{"compound": "gas-phase dissociative electron attachment e⁻ + tBuBr → CH3CBr(CH2)CH3 + H⁻", "system": "parent molecule: tert-butyl bromide", "method": "ωB97M-V//ωB97X-D3(BJ)", "remark": "not checked against measurements", "thermochemical onset at 0 K [eV]": 3.46}
{"compound": "gas-phase reaction e + AlF2I → AlF2 + I⁺ + 2e", "method": "CCSD(T)//ωB97X-D3(BJ)", "remark": "not checked against measurements", "thermochemical onset at 0 K [eV]": 13.71}
{"compound": "dissociative attachment process e + SeF4 → F⁻ + SeF3 in the gas phase", "method": "B2GP-PLYP-D3(BJ)//ωB97X-D3(BJ)", "remark": "not checked against measurements", "thermochemical onset at 0 K [eV]": 0.44}
{"compound": "dissociative ionization of gas-phase WCl5(C2H4) by electron impact to give WCl4(C2H4)⁺ + Cl + 2e⁻", "method": "PBE0-D3(BJ)//ωB97X-D3(BJ)", "remark": "not checked against measurements", "thermochemical onset at 0 K [eV]": 10.50}
{"compound": "gas-phase dissociative ionization e⁻ + FeCpH → FeH + Cp⁺ + 2 e⁻", "method": "r2SCAN-D4//ωB97X-D3(BJ)", "remark": "not checked against measurements", "thermochemical onset at 0 K [eV]": 11.88}
{"compound": "SnHI2⁻ formation by electron attachment to gas-phase SnH2I2 with loss of a neutral hydrogen atom", "method": "B2GP-PLYP-D3(BJ)//ωB97X-D3(BJ)", "remark": "not checked against measurements", "thermochemical onset at 0 K [eV]": -0.53}
{"compound": "gas-phase ion-pair formation e⁻ + nPrNH2 → C2H5⁻ + CH2NH2⁺ + e⁻", "system": "parent molecule: propylamine", "method": "ωB97M-V//ωB97X-D3(BJ)", "remark": "not checked against measurements", "thermochemical onset at 0 K [eV]": 9.88}
{"compound": "reaction RuH2(CO)3(g) + e⁻ → RuH(CO)3⁺(g) + H⁻(g) + e⁻", "method": "B2GP-PLYP-D3(BJ)//ωB97X-D3(BJ)", "remark": "not checked against measurements", "thermochemical onset at 0 K [eV]": 9.72}
{"compound": "the gas-phase dissociative ionization e⁻ + LuI3 → LuI2 + I⁺ + 2 e⁻", "method": "PBE0-D3(BJ)//ωB97X-D3(BJ)", "remark": "not checked against measurements; includes a large, rough spin-orbit shift", "thermochemical onset at 0 K [eV]": 14.12}
{"compound": "gas-phase dissociative electron attachment e⁻ + GeCl2(OEt) → GeCl2⁻ + OEt", "method": "PBE0-D3(BJ)//ωB97X-D3(BJ)", "remark": "not checked against measurements; a structure keeps a stray imaginary mode", "thermochemical onset at 0 K [eV]": 0.14}
{"compound": "dissociative ionization of gas-phase AgCl(NH3) by electron impact to give Ag(NH3)⁺ + Cl + 2e⁻", "method": "PBE0-D3(BJ)//ωB97X-D3(BJ)", "remark": "not checked against measurements", "thermochemical onset at 0 K [eV]": 10.03}
{"compound": "gas-phase dissociative ionization e⁻ + PH2Me → PHMe + H⁺ + 2 e⁻", "method": "PBE0-D3(BJ)//ωB97X-D3(BJ)", "remark": "not checked against measurements", "thermochemical onset at 0 K [eV]": 16.92}
{"compound": "gas-phase reaction e + TaF2 → TaF + F⁺ + 2e", "method": "B2GP-PLYP-D3(BJ)//ωB97X-D3(BJ)", "remark": "not checked against measurements; a ground state's spin is unsure; spin-contaminated", "thermochemical onset at 0 K [eV]": 23.97}
{"compound": "electron-impact cracking of WO2(OH)2 gas to WO2(OH)⁺ + OH + 2e⁻", "method": "B2GP-PLYP-D3(BJ)//ωB97X-D3(BJ)", "remark": "not checked against measurements", "thermochemical onset at 0 K [eV]": 14.09}
{"compound": "reaction IrH2F(g) + e⁻ → IrH2⁺(g) + F⁻(g) + e⁻", "method": "B2GP-PLYP-D3(BJ)//ωB97X-D3(BJ)", "remark": "not checked against measurements", "thermochemical onset at 0 K [eV]": 9.42}
{"compound": "the gas-phase dissociative electron attachment e⁻ + ScCl3(C2H4) → ScCl3⁻ + C2H4", "method": "ωB97M-V//ωB97X-D3(BJ)", "remark": "not checked against measurements", "thermochemical onset at 0 K [eV]": -1.10}